Q: What does RPBE at r2SCAN's lattice give for a Be_{Ga} center in beta-Ga₂O₃ in No. 12 (Ga site with CN = 4, q = -1, Cs defect geometry)?
A: The average distance between the defect Be atom and 3 neighboring O atoms is 1.657 Å.